Simulation summary

Au3NbTe4 (P-43m)
functional: r²SCAN+rVV10
VB1–VB2 splitting: 0.00 eV

Ge3PrRh (#107)
functional: r²SCAN
bulk modulus K: 107 GPa

B2Cs2O13S3 (#14)
functional: r²SCAN shifted to the HSE06 gap
refractive index n (λ → ∞): 1.56
optical dielectric constant: 2.43
refractive index at a wavelength of 589 nm: 1.57
birefringence in the long-wavelength limit: 0.011
optical birefringence at 589 nm: 0.012
Abbe's number: 86

C12H18BBrN3P (#2)
functional: r²SCAN+rVV10
closest C–H contact distance: 1.08 Å
closest H–B contact distance: 1.21 Å
shortest N–N bond length: 1.29 Å
closest C–N contact distance: 1.35 Å
shortest C–C bond length: 1.38 Å
closest C–P contact distance: 1.79 Å

CaLaPtSr2 (#123)
functional: r²SCAN
width of the energy range where the principal components of Re ε differ in sign: 0.00 eV
mean interband ε″ (800–2500 nm): 28

orthorhombic FeTe2
functional: r²SCAN
closest Fe–Te contact distance: 2.55 Å

Na4S8UY3 (#166)
functional: r²SCAN
net magnetization: 0.00 μ_B/atom

C22H38O6 (#1)
functional: HSE06
calculated bandgap energy: 5.26 eV

F5K2Pd (#123)
functional: r²SCAN
effective mass of conduction electrons within the a–b plane: 4.8 m_0
electron mass parallel to the c-axis: 0.67 m_0

MoNb4Ti4 (#139)
functional: r²SCAN
ε′(633 nm): -5.1
ε″(633 nm): 19

AlGa6Zn8 (#148)
functional: r²SCAN
free-carrier plasma energy without interband screening: 6.30 eV
lowest bare plasma energy over all polarisations: 6.06 eV
lowest volume plasmon energy Ep: 13.49 eV
plasmonic quality factor −ε1/ε2 at 633 nm: 1.3
total solar absorptance of an opaque surface: 16 %
T_lum (film thickness 10 nm): 9 %

YAgZn4 (P6/mmm)
functional: r²SCAN
width of the energy range where the principal components of Re ε differ in sign: 0.00 eV
mean interband ε″ (800–2500 nm): 42

B3HfTi (#63)
functional: r²SCAN
Hf 5d orbital occupancy per atom: 3.0
barycentre of the filled part of the Hf 5d band referenced to the Fermi energy: -2.34 eV
Ti 3d orbital occupancy per atom: 2.8
barycentre of the filled part of the Ti 3d band referenced to the Fermi energy: -2.68 eV
B 2p orbital occupancy per atom: 2.6
barycentre of the filled part of the B 2p band referenced to the Fermi energy: -4.41 eV

Ga2Mg6Pd (#189)
functional: r²SCAN
elastic modulus c11: 111 GPa
elastic modulus c12: 32.3 GPa
elastic modulus c13: 41.7 GPa
elastic modulus c33: 60.9 GPa
elastic modulus c44: 30.4 GPa

KN3O11U (#15)
functional: HSE06
calculated bandgap energy: 4.79 eV

Ag2CdSnSe2S2 (C2)
functional: HSE06
calculated bandgap energy: 1.02 eV

AgAu4Pd4 (#139)
functional: r²SCAN
bandgap calculated with spin–orbit coupling (SOC): 0.00 eV

Ba2IrLaO6 (#225)
functional: HSE06
calculated min. direct gap: 1.31 eV

CuGa2Y3 (#62)
functional: r²SCAN
avg. Bader vol. (Y): 18.6 Å^3
avg. Bader vol. (Cu): 20.7 Å^3
avg. Bader vol. (Ga): 31.8 Å^3

Cl6MgRbRu (#149)
functional: HSE06
calculated bandgap energy: 2.18 eV

Cl4Cs2F2W (#12)
functional: r²SCAN+U+rVV10
Néel transition temperature: 1.9 K
magnetic transition temperature from mean-field theory (MFT): 7.0 K
Curie–Weiss θ: -6.8 K
energy span of the magnon dispersion: 1.8 meV
maximum magnon velocity: 1.8 km s⁻¹

Ba2AuIn5 (Cmcm)
functional: r²SCAN
absorption cross section per unit volume of a small sphere in water from 400 to 700 nm: 15 μm²/μm³
absorption cross section per unit volume of a small sphere in water from 700 to 1350 nm: 4.8 μm²/μm³

Ag2CeCl8Cu (#2)
functional: r²SCAN+rVV10 shifted to the HSE06 gap
refractive index n (λ → ∞): 2.41
optical dielectric constant: 5.80
refractive index at a wavelength of 589 nm: 2.17
birefringence in the long-wavelength limit: 0.604
optical birefringence at 589 nm: 0.944
photon energy at which the direct absorption coefficient reaches 1 μm⁻¹: 1.61 eV

Na6Ge2S7 (C2/c)
functional: r²SCAN shifted to the HSE06 gap
index of refraction at 589 nm along a principal axis tilted 47° from a: 2.08
refractive index n for 589 nm light polarised at 32° to the c axis: 2.09
refractive index for 589 nm light polarised parallel to the b-axis: 2.10